Calculated properties

formula & space group & case & functional & remark & m$_h$* (harmonic average over directions) [mₑ] & lab value \\
\hline
LaLuAl2O6 & P4/mmm & - & r2SCAN+rVV10 & doubtful & 0.864 & - \\
alpha-B & R-3m & -1.6% biaxial strain in the (10-10) plane & DFT (LDA) & - & 0.281 & unstrained B (β-rhombohedral, R-3m): hole mass = 1.8 m_e \\
beta-Si$_3$N$_4$ & - & - & r2SCAN+D3(BJ) & - & 1.017 & - \\
PbZnSSe & R3m & - & DFT-PBEsol & - & 0.489 & - \\
MgZnO2 & R3m & +2.4% biaxial strain in the (0001) plane, other dimensions held & DFT-PBEsol & doubtful & 0.658 & - \\
LuScSi$_2$O$_7$ & C2 & - & DFT-PBE & doubtful & 3.053 & - \\
MgGe2ZnO4 & P3m1 & - & DFT-PBE & - & 1.253 & - \\
Pb$_2$MoWO$_8$ & I$\bar{4}$ & -3% uniaxial strain along [110], other dimensions held & DFT-PBEsol & doubtful & 1.219 & - \\